Relaxed structures from a DFT study of an adatom of Al on free-standing monolayer GaTe

They can include metastable forms and reference structures, such as a clean host or a free molecule. Learned potentials proposed many of the starting structures, and made any amorphous part.

A slab (AlGa72Te72, charge -2, net moment 1 μB), relaxed in r2SCAN+rVV10:
145
Lattice="24.3866 0 0 -12.1933 21.1194 0 0 0 21" pbc="T T F"
Te 0 2.372 7.038
Te 4.074 2.38 6.984
Te 8.131 2.354 7.035
Te 12.193 2.354 7.032
Te 16.255 2.354 7.037
Te 20.313 2.377 6.99
Te -2.033 5.852 7.029
Te 2.033 5.852 7.026
Te 6.099 5.868 7.026
Te 10.161 5.866 7.025
Te 14.225 5.865 7.026
Te 18.288 5.868 7.028
Te 4.063 9.391 7.049
Te 8.131 9.396 7.044
Te 12.193 9.398 7.046
Te 16.256 9.396 7.046
Te -6.097 12.9 7.032
Te -2.034 12.897 7.038
Te 2.033 12.897 7.038
Te 6.096 12.9 7.031
Te 10.158 12.903 7.034
Te 14.228 12.903 7.034
Te -4.068 16.43 7.043
Te -0.001 16.429 7.044
Te 4.066 16.43 7.043
Te 12.195 16.432 7.04
Te -10.139 19.93 7.025
Te -6.075 19.935 6.99
Te -2.028 19.94 7.02
Te 2.028 19.94 7.019
Te 6.077 19.936 6.994
Te 10.142 19.93 7.027
Te -4.064 9.391 7.05
Te -0.001 9.379 7.057
Te -8.13 16.434 7.062
Te 8.127 16.432 7.059
Ga -12.191 21.114 8.234
Ga 4.095 0.027 8.271
Ga 20.295 0.024 8.273
Ga 2.052 3.514 8.303
Ga 6.09 3.523 8.282
Ga 10.163 3.526 8.293
Ga 14.222 3.525 8.293
Ga 18.295 3.523 8.285
Ga 22.337 3.513 8.305
Ga -4.06 7.029 8.298
Ga 0.001 7.014 8.309
Ga 4.059 7.029 8.296
Ga 8.129 7.038 8.297
Ga 12.193 7.037 8.294
Ga 16.257 7.038 8.298
Ga -6.097 10.564 8.305
Ga -2.03 10.559 8.308
Ga 2.029 10.559 8.308
Ga 6.096 10.564 8.305
Ga 10.16 10.568 8.304
Ga 14.225 10.569 8.304
Ga -4.067 14.076 8.302
Ga -0.001 14.074 8.301
Ga 4.067 14.075 8.302
Ga 8.126 14.072 8.305
Ga 12.193 14.08 8.312
Ga 16.26 14.072 8.306
Ga -6.092 17.622 8.298
Ga -2.034 17.606 8.296
Ga 2.033 17.606 8.296
Ga 6.092 17.62 8.297
Ga 10.168 17.602 8.307
Ga 14.218 17.606 8.31
Ga -4.065 21.112 8.281
Ga 0 21.116 8.292
Ga 4.064 21.112 8.282
Ga 0.002 0.009 10.676
Ga 4.083 0.028 10.729
Ga 20.296 0.031 10.73
Ga 2.04 3.515 10.745
Ga 6.093 3.51 10.714
Ga 10.165 3.524 10.722
Ga 14.219 3.524 10.723
Ga 18.291 3.511 10.717
Ga 22.346 3.514 10.746
Ga 0 7.022 10.749
Ga 4.059 7.021 10.732
Ga 8.128 7.036 10.732
Ga 12.192 7.035 10.73
Ga 16.257 7.036 10.733
Ga 20.326 7.022 10.734
Ga -6.096 10.563 10.736
Ga -2.031 10.559 10.737
Ga 2.03 10.559 10.737
Ga 6.094 10.562 10.735
Ga 10.163 10.567 10.732
Ga 14.222 10.568 10.733
Ga -4.066 14.078 10.739
Ga -0.001 14.075 10.736
Ga 4.065 14.077 10.738
Ga 8.125 14.066 10.741
Ga 16.259 14.067 10.742
Ga 10.18 17.545 10.744
Ga 14.203 17.55 10.747
Ga -6.091 17.62 10.728
Ga -2.034 17.608 10.727
Ga 2.032 17.608 10.727
Ga 6.09 17.618 10.727
Ga -4.069 21.114 10.718
Ga -0.001 21.114 10.729
Ga 4.065 21.114 10.719
Ga 12.192 14.097 10.757
Te -0.001 2.312 12.032
Te 4.078 2.376 12.016
Te 8.133 2.351 11.971
Te 12.193 2.353 11.985
Te 16.251 2.35 11.973
Te 20.309 2.376 12.018
Te 6.1 5.848 11.987
Te 18.285 5.848 11.99
Te -2.038 5.853 12.019
Te 2.038 5.854 12.019
Te 10.163 5.861 11.997
Te 14.223 5.86 11.997
Te -4.064 9.382 11.987
Te 0 9.389 11.997
Te 4.063 9.381 11.986
Te 8.132 9.393 11.988
Te 12.192 9.39 11.988
Te 16.253 9.393 11.988
Te -6.095 12.898 12.011
Te -2.033 12.9 12.005
Te 2.032 12.899 12.004
Te 6.093 12.898 12.011
Te 10.158 12.896 12.011
Te 14.225 12.897 12.012
Te -8.117 16.431 11.99
Te -4.065 16.438 11.987
Te -0.001 16.435 11.984
Te 4.064 16.437 11.987
Te 8.114 16.429 11.99
Te -10.188 19.912 12.017
Te -6.082 19.947 12.01
Te -2.039 19.948 11.993
Te 2.036 19.947 11.994
Te 6.08 19.946 12.009
Te 10.181 19.913 12.005
Te 12.192 16.432 12.072
Al 12.178 20.544 14.016

A slab (AlGa72Te72, net moment 1 μB), relaxed in r2SCAN+rVV10:
145
Lattice="24.3866 0 0 -12.1933 21.1194 0 0 0 21" pbc="T T F"
Te 20.31 2.406 7.919
Te 12.28 16.344 7.929
Te -0.018 2.333 7.994
Te 4.059 2.34 7.977
Te 8.124 2.344 7.982
Te 12.182 2.347 7.981
Te 16.237 2.363 7.992
Te -2.03 5.867 7.989
Te 2.027 5.859 7.976
Te 6.093 5.861 7.981
Te 10.156 5.864 7.984
Te 14.217 5.877 7.981
Te 18.264 5.953 7.951
Te -4.056 9.402 7.978
Te 0.001 9.387 7.975
Te 4.062 9.378 7.98
Te 8.127 9.379 7.982
Te 12.195 9.382 7.986
Te 16.253 9.402 7.977
Te -6.086 12.905 7.982
Te -2.024 12.91 7.981
Te 2.033 12.9 7.98
Te 6.094 12.893 7.979
Te 10.171 12.889 7.979
Te 14.245 12.88 7.976
Te -8.101 16.418 7.975
Te -4.051 16.424 7.98
Te 0.008 16.427 7.987
Te 4.065 16.417 7.986
Te 8.137 16.393 7.984
Te -10.153 19.941 7.977
Te -6.092 19.941 7.975
Te -2.039 19.944 7.979
Te 2.013 19.946 7.989
Te 10.189 19.902 7.953
Te 6.105 19.961 8.005
Ga 12.176 0.001 9.243
Ga 2.024 3.511 9.233
Ga 6.089 3.515 9.239
Ga 10.152 3.519 9.243
Ga 14.202 3.535 9.243
Ga 22.324 3.511 9.239
Ga 18.284 3.607 9.185
Ga 0.002 7.044 9.237
Ga 4.059 7.031 9.238
Ga 8.123 7.034 9.242
Ga 12.185 7.04 9.245
Ga -4.063 7.057 9.232
Ga 16.238 7.071 9.244
Ga 6.093 10.549 9.241
Ga 10.161 10.548 9.243
Ga -6.094 10.56 9.241
Ga -2.024 10.566 9.241
Ga 2.031 10.554 9.239
Ga 8.134 14.046 9.24
Ga 12.22 14.039 9.238
Ga -8.121 14.073 9.239
Ga -4.056 14.08 9.242
Ga 0.006 14.079 9.243
Ga 4.063 14.07 9.241
Ga 10.263 17.522 9.164
Ga -10.136 17.588 9.224
Ga -6.079 17.597 9.239
Ga -2.026 17.599 9.243
Ga 2.039 17.599 9.249
Ga -8.124 21.111 9.234
Ga -4.069 21.116 9.24
Ga 12.178 21.087 9.232
Ga 16.231 0.013 9.27
Ga 14.228 10.553 9.25
Ga 6.11 17.576 9.277
Ga 19.164 0.851 9.785
Ga 8.307 19.527 9.884
Ga 18.301 3.505 11.632
Ga 10.151 17.599 11.616
Ga 0.023 0.007 11.658
Ga 12.176 0 11.669
Ga 16.255 0.004 11.701
Ga -2.022 3.522 11.667
Ga 2.042 3.523 11.659
Ga 6.095 3.516 11.665
Ga 10.157 3.519 11.669
Ga 14.212 3.529 11.667
Ga 0.006 7.045 11.661
Ga 4.063 7.036 11.665
Ga 8.125 7.035 11.668
Ga 12.189 7.039 11.671
Ga 16.252 7.049 11.668
Ga 20.316 7.044 11.658
Ga -6.097 10.558 11.668
Ga -2.029 10.56 11.667
Ga 2.03 10.552 11.664
Ga 6.096 10.552 11.667
Ga 10.162 10.551 11.669
Ga 14.227 10.556 11.675
Ga -8.126 14.074 11.665
Ga -4.06 14.078 11.668
Ga 0.002 14.076 11.669
Ga 4.059 14.065 11.667
Ga 8.132 14.057 11.665
Ga 12.202 14.069 11.663
Ga -6.09 17.597 11.665
Ga -2.033 17.598 11.669
Ga 2.032 17.597 11.676
Ga 6.099 17.588 11.709
Ga 14.228 17.588 11.651
Ga -8.121 21.116 11.659
Ga -4.07 21.116 11.666
Al 8.043 21.098 11.953
Te 0.011 2.349 12.921
Te 4.065 2.341 12.923
Te 8.126 2.343 12.926
Te 12.189 2.346 12.931
Te 16.263 2.366 12.912
Te -2.03 5.875 12.914
Te 2.032 5.864 12.925
Te 6.093 5.862 12.926
Te 10.157 5.864 12.93
Te 14.223 5.871 12.931
Te 18.285 5.87 12.91
Te -4.062 9.387 12.924
Te 0 9.384 12.928
Te 4.063 9.381 12.925
Te 8.128 9.381 12.928
Te 12.193 9.383 12.932
Te 16.26 9.389 12.936
Te -6.093 12.905 12.925
Te -2.03 12.904 12.929
Te 2.03 12.894 12.927
Te 6.096 12.899 12.928
Te 10.169 12.898 12.926
Te 14.231 12.903 12.931
Te -8.126 16.423 12.918
Te -4.062 16.423 12.929
Te -0.003 16.422 12.929
Te 4.046 16.396 12.941
Te 8.152 16.413 12.913
Te 12.198 16.419 12.906
Te -10.149 19.936 12.915
Te -6.097 19.942 12.927
Te -2.043 19.944 12.931
Te 2.002 19.944 12.935
Te 20.331 2.42 13.012
Te 10.218 19.924 12.966
Te 5.993 19.886 13.081

A slab (AlGa72Te72, net moment 1 μB), relaxed in HSE06:
145
Lattice="24.5458 0 0 -12.2729 21.2573 0 0 0 21" pbc="T T F"
Te 20.434 2.444 7.92
Te 12.371 16.444 7.924
Te -0.022 2.35 7.993
Te 4.084 2.358 7.978
Te 8.176 2.362 7.983
Te 12.262 2.367 7.983
Te 16.348 2.38 7.994
Te -2.044 5.914 7.987
Te 2.039 5.901 7.978
Te 6.131 5.902 7.981
Te 10.221 5.906 7.985
Te 14.31 5.919 7.985
Te 18.38 6.003 7.952
Te 4.087 9.442 7.981
Te 8.18 9.443 7.983
Te 12.274 9.447 7.988
Te -4.084 9.468 7.98
Te 0 9.453 7.977
Te 16.357 9.468 7.98
Te -6.126 12.993 7.985
Te -2.039 12.998 7.982
Te 2.043 12.986 7.98
Te 6.134 12.98 7.979
Te 10.237 12.977 7.981
Te 14.34 12.965 7.978
Te -8.152 16.526 7.977
Te -4.078 16.534 7.982
Te 0.004 16.537 7.985
Te 4.081 16.522 7.979
Te 8.191 16.51 7.985
Te 10.264 20.018 7.957
Te -10.217 20.072 7.976
Te -6.132 20.074 7.978
Te -2.054 20.078 7.981
Te 2.022 20.08 7.989
Te 6.14 20.096 8.012
Ga 10.348 17.626 9.149
Ga 8.177 0.001 9.235
Ga 12.253 0.005 9.238
Ga 2.034 3.536 9.226
Ga 6.127 3.54 9.233
Ga 10.217 3.545 9.237
Ga 22.47 3.544 9.231
Ga 14.297 3.56 9.237
Ga 18.399 3.648 9.178
Ga -4.089 7.109 9.227
Ga 0.001 7.094 9.231
Ga 4.084 7.08 9.232
Ga 8.175 7.083 9.236
Ga 12.264 7.088 9.24
Ga 16.342 7.124 9.242
Ga -6.135 10.634 9.238
Ga -2.038 10.639 9.236
Ga 2.044 10.626 9.233
Ga 6.133 10.62 9.234
Ga 10.226 10.619 9.237
Ga 14.321 10.624 9.247
Ga 8.185 14.145 9.231
Ga 12.302 14.129 9.234
Ga -8.173 14.167 9.235
Ga -4.083 14.175 9.238
Ga 0.005 14.175 9.237
Ga 4.087 14.161 9.233
Ga -10.199 17.706 9.218
Ga -6.119 17.715 9.235
Ga -2.041 17.718 9.238
Ga 2.046 17.716 9.24
Ga 12.258 21.224 9.222
Ga -8.177 21.252 9.229
Ga 16.331 0.014 9.26
Ga 6.134 17.686 9.258
Ga 19.313 0.85 9.779
Ga 8.369 19.626 9.904
Ga 18.413 3.531 11.65
Ga 10.215 17.709 11.629
Ga 0.021 0.013 11.673
Ga 4.097 -0.001 11.68
Ga 8.177 0 11.687
Ga 12.257 0.003 11.689
Ga 16.362 0.016 11.715
Ga 2.052 3.549 11.678
Ga 6.132 3.542 11.685
Ga 10.221 3.545 11.689
Ga -2.035 3.552 11.686
Ga 14.303 3.555 11.688
Ga -4.098 7.094 11.68
Ga 0.004 7.094 11.682
Ga 4.088 7.085 11.684
Ga 8.177 7.084 11.688
Ga 12.267 7.088 11.692
Ga 16.357 7.099 11.691
Ga -6.137 10.631 11.691
Ga -2.043 10.633 11.688
Ga 2.043 10.626 11.685
Ga 6.135 10.624 11.686
Ga 10.227 10.623 11.689
Ga 14.319 10.628 11.699
Ga -8.18 14.17 11.688
Ga -4.087 14.174 11.69
Ga 0.002 14.173 11.689
Ga 4.086 14.164 11.685
Ga 8.183 14.152 11.682
Ga 12.282 14.164 11.685
Ga -10.225 17.706 11.672
Ga -6.13 17.715 11.687
Ga -2.045 17.717 11.69
Ga 2.047 17.716 11.694
Ga 6.15 17.711 11.714
Al 8.093 21.251 11.979
Te 0.007 2.367 12.934
Te 4.088 2.36 12.936
Te 8.177 2.362 12.94
Te 12.266 2.365 12.943
Te 16.366 2.386 12.929
Te -2.045 5.917 12.93
Te 2.044 5.905 12.938
Te 6.131 5.903 12.939
Te 10.221 5.906 12.943
Te 14.314 5.912 12.945
Te 18.404 5.911 12.923
Te 0 9.45 12.942
Te 4.089 9.445 12.938
Te 8.179 9.445 12.941
Te 12.271 9.448 12.947
Te -4.089 9.452 12.938
Te -6.133 12.993 12.94
Te -2.043 12.993 12.943
Te 2.044 12.984 12.94
Te 6.135 12.986 12.938
Te 10.233 12.986 12.938
Te 14.324 12.99 12.947
Te -8.179 16.535 12.933
Te -4.088 16.534 12.943
Te -0.001 16.534 12.942
Te 4.079 16.513 12.947
Te 8.204 16.523 12.924
Te 12.277 16.53 12.919
Te -10.22 20.069 12.928
Te -6.138 20.076 12.941
Te -2.056 20.078 12.944
Te 2.02 20.079 12.944
Te 20.459 2.441 13.02
Te 16.366 9.454 12.952
Te 10.274 20.057 12.964
Te 6.036 20.023 13.08

A slab (AlGa72Te72, charge +1), relaxed in HSE06:
145
Lattice="24.5458 0 0 -12.2729 21.2573 0 0 0 21" pbc="T T F"
Te 0.001 2.398 7.036
Te -10.195 20.056 7.038
Te 10.196 20.056 7.036
Te 4.107 2.369 7.062
Te 8.19 2.361 7.087
Te 12.274 2.36 7.09
Te 16.357 2.362 7.086
Te 20.441 2.369 7.061
Te -2.05 5.918 7.079
Te 2.051 5.918 7.079
Te 6.142 5.909 7.087
Te 10.23 5.904 7.089
Te 14.317 5.904 7.089
Te 18.405 5.909 7.086
Te 8.183 9.446 7.089
Te 12.274 9.444 7.089
Te 16.365 9.447 7.09
Te -4.091 9.45 7.09
Te 0.001 9.453 7.087
Te 4.093 9.45 7.09
Te -6.133 12.986 7.091
Te -2.044 12.99 7.093
Te 2.045 12.99 7.092
Te 6.134 12.986 7.09
Te 10.226 12.982 7.087
Te 14.322 12.982 7.087
Te -8.171 16.52 7.08
Te -4.085 16.529 7.089
Te 0.001 16.531 7.093
Te 4.086 16.529 7.088
Te 8.173 16.52 7.079
Te 12.274 16.514 7.062
Te -6.121 20.072 7.08
Te -2.041 20.074 7.091
Te 2.042 20.074 7.09
Te 6.122 20.072 7.08
Ga 0 -0.001 8.169
Ga 4.107 0.006 8.299
Ga 8.194 0.002 8.341
Ga 12.274 0.001 8.346
Ga 16.353 0.002 8.34
Ga 20.441 0.006 8.298
Ga 6.152 3.549 8.333
Ga 10.234 3.546 8.344
Ga 14.313 3.546 8.344
Ga 18.396 3.55 8.333
Ga 2.06 3.55 8.298
Ga 22.488 3.55 8.298
Ga 0.001 7.094 8.332
Ga 4.101 7.092 8.34
Ga 8.19 7.087 8.344
Ga 12.274 7.084 8.345
Ga 16.358 7.087 8.344
Ga 20.447 7.092 8.34
Ga -2.046 10.63 8.346
Ga 2.048 10.63 8.345
Ga 6.14 10.626 8.346
Ga 10.229 10.619 8.344
Ga 14.318 10.62 8.344
Ga 18.408 10.626 8.346
Ga -4.088 14.168 8.346
Ga 0.001 14.17 8.348
Ga 4.09 14.168 8.346
Ga 8.18 14.158 8.34
Ga 12.274 14.153 8.333
Ga 16.367 14.158 8.341
Ga -6.128 17.708 8.333
Ga -2.042 17.713 8.346
Ga 2.043 17.712 8.346
Ga 6.129 17.708 8.332
Ga 10.227 17.696 8.298
Ga 14.32 17.696 8.299
Ga 0 0 10.605
Ga 4.16 0.049 10.754
Ga 8.197 0.004 10.795
Ga 12.274 0.002 10.8
Ga 16.351 0.005 10.794
Ga 20.389 0.048 10.754
Ga 10.237 3.547 10.797
Ga 14.31 3.547 10.797
Ga 2.122 3.575 10.753
Ga 6.171 3.561 10.788
Ga 18.377 3.561 10.787
Ga 22.425 3.574 10.753
Ga 0.001 7.092 10.783
Ga 4.104 7.093 10.793
Ga 8.192 7.089 10.797
Ga 12.274 7.084 10.798
Ga 16.355 7.089 10.797
Ga 20.444 7.093 10.793
Ga -2.046 10.629 10.799
Ga 2.047 10.629 10.798
Ga 6.14 10.625 10.799
Ga 10.229 10.616 10.797
Ga 14.319 10.616 10.797
Ga 18.407 10.625 10.8
Ga 12.274 14.131 10.788
Ga -4.089 14.168 10.799
Ga 0.001 14.17 10.801
Ga 4.091 14.168 10.799
Ga 8.181 14.155 10.794
Ga 16.367 14.155 10.795
Ga 10.237 17.63 10.753
Ga 14.31 17.628 10.754
Ga -6.129 17.709 10.785
Ga -2.042 17.713 10.799
Ga 2.044 17.713 10.799
Ga 6.131 17.709 10.784
Te 0.001 2.341 11.931
Te -10.244 20.085 11.929
Te 10.245 20.084 11.931
Te 4.112 2.373 12.046
Te 20.435 2.373 12.046
Te -2.044 5.9 12.04
Te 2.046 5.9 12.04
Te -8.184 16.534 12.042
Te 8.185 16.534 12.04
Te 12.273 16.508 12.047
Te -6.138 20.076 12.042
Te 6.141 20.076 12.04
Te 8.19 2.363 12.052
Te 12.274 2.361 12.056
Te 16.358 2.363 12.051
Te 6.143 5.909 12.051
Te 10.23 5.904 12.055
Te 14.318 5.904 12.055
Te 18.405 5.908 12.051
Te -4.09 9.446 12.055
Te 0.001 9.441 12.051
Te 4.092 9.446 12.055
Te 8.184 9.446 12.056
Te 12.274 9.444 12.055
Te 16.364 9.445 12.056
Te -6.135 12.989 12.055
Te -2.045 12.989 12.055
Te 2.047 12.989 12.055
Te 6.137 12.989 12.055
Te 10.226 12.981 12.052
Te 14.321 12.981 12.052
Te -4.094 16.534 12.052
Te 0.001 16.532 12.056
Te 4.096 16.534 12.051
Te -2.044 20.075 12.055
Te 2.047 20.075 12.055
Al -12.27 21.254 13.964

A slab (AlGa72Te72, net moment 1 μB), relaxed in HSE06:
145
Lattice="24.5458 0 0 -12.2729 21.2573 0 0 0 21" pbc="T T F"
Te -0.004 2.38 7.032
Te 4.089 2.363 7.029
Te 8.181 2.358 7.044
Te 12.266 2.359 7.038
Te 16.356 2.358 7.037
Te 20.428 2.36 6.995
Te -2.055 5.922 7.014
Te 6.132 5.906 7.044
Te 10.222 5.902 7.043
Te 14.311 5.904 7.034
Te 18.403 5.906 7.036
Te -4.093 9.448 7.032
Te -0.002 9.447 7.038
Te 4.091 9.446 7.043
Te 8.176 9.444 7.04
Te 12.269 9.443 7.036
Te 16.358 9.445 7.029
Te -6.137 12.988 7.031
Te -2.045 12.99 7.043
Te 2.046 12.992 7.045
Te 10.221 12.987 7.039
Te 14.316 12.985 7.037
Te -8.172 16.518 7.017
Te -4.091 16.531 7.037
Te 0.002 16.532 7.045
Te 4.094 16.535 7.048
Te 8.184 16.53 7.044
Te 12.257 16.515 7.003
Te -10.214 20.066 7.034
Te -6.132 20.073 7.048
Te -2.046 20.076 7.041
Te 2.044 20.074 7.048
Te 6.132 20.079 7.039
Te 10.208 20.066 7.035
Te 2.044 5.907 7.052
Te 6.135 12.99 7.05
Ga 24.541 0 8.209
Ga 4.095 0.006 8.282
Ga 8.188 0 8.298
Ga 12.27 0 8.297
Ga 16.362 0.001 8.295
Ga 20.442 0.018 8.286
Ga 2.05 3.541 8.286
Ga 6.135 3.542 8.3
Ga 10.226 3.541 8.295
Ga 14.311 3.543 8.291
Ga 18.403 3.541 8.28
Ga 22.462 3.553 8.266
Ga -0.015 7.086 8.288
Ga 4.093 7.09 8.299
Ga 8.179 7.085 8.296
Ga 12.27 7.084 8.291
Ga 16.355 7.087 8.286
Ga 20.449 7.089 8.282
Ga -2.05 10.626 8.29
Ga 2.043 10.627 8.296
Ga 6.135 10.626 8.298
Ga 10.224 10.623 8.293
Ga 14.316 10.621 8.287
Ga 18.404 10.626 8.287
Ga -4.095 14.168 8.29
Ga 0 14.171 8.297
Ga 4.09 14.173 8.301
Ga 8.183 14.17 8.298
Ga 12.269 14.167 8.283
Ga 16.365 14.164 8.284
Ga -6.141 17.702 8.286
Ga -2.047 17.713 8.295
Ga 2.047 17.712 8.3
Ga 6.141 17.719 8.301
Ga 10.236 17.7 8.29
Ga 14.31 17.68 8.267
Ga 4.145 0.045 10.74
Ga 16.364 0.003 10.748
Ga 20.433 0.025 10.748
Ga 10.229 3.542 10.747
Ga 14.312 3.543 10.746
Ga 2.109 3.559 10.743
Ga 18.401 3.55 10.734
Ga 22.44 3.563 10.735
Ga -0.016 7.088 10.741
Ga 8.182 7.086 10.748
Ga 12.271 7.084 10.743
Ga 16.355 7.09 10.74
Ga 20.447 7.091 10.736
Ga -2.051 10.625 10.744
Ga 10.225 10.623 10.747
Ga 14.318 10.618 10.74
Ga 18.406 10.626 10.743
Ga -4.096 14.167 10.744
Ga -0.001 14.17 10.749
Ga 12.277 14.16 10.738
Ga 16.367 14.16 10.737
Ga 14.307 17.645 10.734
Ga -6.139 17.699 10.739
Ga 12.256 21.25 10.653
Ga 8.194 0 10.75
Ga 12.272 0 10.75
Ga 6.14 3.542 10.76
Ga 4.097 7.093 10.752
Ga 2.042 10.628 10.752
Ga 6.136 10.627 10.751
Ga 4.09 14.173 10.753
Ga 8.185 14.171 10.751
Ga -2.047 17.712 10.751
Ga 2.047 17.713 10.753
Ga 6.139 17.718 10.758
Ga 10.24 17.684 10.751
Te -10.226 20.097 11.946
Te 0.022 2.347 11.958
Te 4.095 2.364 12.048
Te 8.19 2.358 12.006
Te 12.268 2.361 12.004
Te 16.364 2.367 11.994
Te 20.423 2.368 12.021
Te -2.061 5.918 12.004
Te 2.039 5.909 11.995
Te 6.137 5.909 12.007
Te 10.227 5.904 11.998
Te 14.314 5.907 11.998
Te 18.403 5.91 11.986
Te -4.095 9.443 11.996
Te -0.008 9.444 12.001
Te 4.09 9.448 12.008
Te 8.179 9.443 12.004
Te 12.273 9.443 11.998
Te 16.359 9.445 11.999
Te -6.141 12.988 11.998
Te -2.049 12.987 11.995
Te 2.043 12.991 12.005
Te 6.138 12.991 12.001
Te 10.232 12.989 11.997
Te 14.322 12.981 11.989
Te -8.175 16.514 12.003
Te -4.097 16.528 12
Te 0.001 16.531 12.004
Te 4.09 16.533 12.01
Te 8.19 16.531 12.011
Te 12.263 16.505 12.024
Te -6.13 20.066 11.995
Te -2.044 20.075 12.008
Te 2.047 20.078 12
Te 6.135 20.086 12.012
Te 10.258 20.093 11.998
Al 0.36 0.175 14.005

A slab (AlGa72Te72, charge -1), relaxed in HSE06:
145
Lattice="24.5458 0 0 -12.2729 21.2573 0 0 0 21" pbc="T T F"
Te -0.006 2.359 6.977
Te 4.109 2.354 6.969
Te 8.177 2.36 6.986
Te 12.278 2.36 6.985
Te 16.345 2.353 6.967
Te 20.46 2.359 6.973
Te -2.045 5.921 7
Te 2.048 5.924 6.969
Te 6.136 5.904 7.004
Te 10.228 5.909 6.986
Te 14.32 5.904 7.004
Te 18.408 5.925 6.967
Te -4.097 9.444 6.98
Te 0.007 9.444 6.981
Te 4.087 9.444 6.986
Te 8.186 9.445 6.986
Te 12.269 9.445 6.986
Te 16.368 9.444 6.986
Te -6.136 12.991 7.002
Te -2.045 12.995 6.99
Te 2.045 12.99 7.002
Te 6.138 12.996 6.986
Te 10.228 12.992 7.004
Te 14.317 12.996 6.986
Te -8.188 16.529 6.981
Te -4.086 16.531 6.99
Te -0.004 16.531 6.989
Te 4.098 16.529 6.981
Te 8.166 16.521 6.969
Te 12.289 16.522 6.969
Te -10.212 20.067 7
Te -6.136 20.084 6.981
Te -2.045 20.076 7.002
Te 2.045 20.083 6.98
Te 6.122 20.068 7
Te 10.227 20.083 6.977
Ga 0 0 8.218
Ga 4.103 0.01 8.243
Ga 8.176 0.002 8.243
Ga 12.28 0.002 8.242
Ga 16.353 0.01 8.241
Ga 20.454 0.002 8.219
Ga 2.052 3.546 8.244
Ga 6.133 3.534 8.242
Ga 10.228 3.54 8.242
Ga 14.323 3.534 8.241
Ga 18.403 3.547 8.242
Ga 22.498 3.542 8.219
Ga 0.015 7.09 8.242
Ga 4.082 7.086 8.242
Ga 8.187 7.088 8.244
Ga 12.268 7.088 8.243
Ga 16.374 7.086 8.241
Ga 20.44 7.09 8.242
Ga -2.045 10.623 8.24
Ga 2.044 10.622 8.242
Ga 6.135 10.63 8.242
Ga 10.228 10.623 8.244
Ga 14.321 10.63 8.243
Ga 18.411 10.622 8.243
Ga -4.087 14.174 8.246
Ga -0.004 14.174 8.245
Ga 4.096 14.176 8.242
Ga 8.177 14.179 8.242
Ga 12.278 14.179 8.242
Ga 16.359 14.176 8.243
Ga -6.141 17.717 8.24
Ga -2.045 17.709 8.246
Ga 2.051 17.717 8.24
Ga 6.14 17.7 8.242
Ga 10.228 17.707 8.244
Ga 14.316 17.699 8.242
Ga 4.109 0.009 10.698
Ga 8.178 0.003 10.697
Ga 12.278 0.002 10.697
Ga 16.347 0.01 10.697
Ga 2.057 3.549 10.735
Ga 6.133 3.538 10.695
Ga 10.228 3.537 10.703
Ga 14.324 3.538 10.695
Ga 18.403 3.546 10.734
Ga -2.047 3.566 10.676
Ga 0.017 7.095 10.698
Ga 4.085 7.085 10.696
Ga 8.187 7.088 10.697
Ga 12.269 7.088 10.697
Ga 16.371 7.084 10.695
Ga 20.437 7.095 10.697
Ga -2.045 10.625 10.703
Ga 2.046 10.623 10.697
Ga 6.132 10.631 10.703
Ga 10.228 10.623 10.697
Ga 14.324 10.631 10.703
Ga 18.409 10.623 10.697
Ga -4.088 14.173 10.699
Ga -0.003 14.173 10.698
Ga 4.096 14.174 10.697
Ga 8.18 14.177 10.695
Ga 12.275 14.177 10.695
Ga 16.36 14.174 10.697
Ga -6.139 17.716 10.703
Ga -2.045 17.711 10.698
Ga 2.049 17.716 10.703
Ga 6.137 17.694 10.697
Ga 10.228 17.701 10.735
Ga 14.319 17.694 10.698
Ga -12.251 21.245 10.675
Ga 8.161 21.247 10.675
Te -2.046 5.917 11.932
Te 6.137 5.905 11.939
Te 14.319 5.905 11.938
Te -6.137 12.99 11.94
Te 2.047 12.99 11.94
Te 10.228 12.99 11.938
Te -10.216 20.07 11.934
Te -2.045 20.077 11.94
Te 6.125 20.07 11.932
Te -0.068 2.322 11.977
Te 20.527 2.32 11.984
Te 4.122 2.351 11.979
Te 8.172 2.361 11.953
Te 12.284 2.361 11.952
Te 16.334 2.351 11.978
Te 2.052 5.936 11.979
Te 10.228 5.91 11.953
Te 18.404 5.935 11.978
Te -4.1 9.446 11.959
Te 0.009 9.446 11.959
Te 4.086 9.439 11.953
Te 8.187 9.445 11.953
Te 12.269 9.445 11.953
Te 16.37 9.438 11.953
Te -2.045 12.997 11.955
Te 6.142 13 11.952
Te 14.314 13 11.953
Te -8.187 16.526 11.959
Te -4.085 16.53 11.955
Te -0.005 16.53 11.955
Te 4.097 16.526 11.959
Te 8.158 16.513 11.979
Te 12.298 16.512 11.979
Te -6.133 20.084 11.959
Te 2.043 20.085 11.959
Te 10.228 20.155 11.976
Al 22.509 1.175 14.033
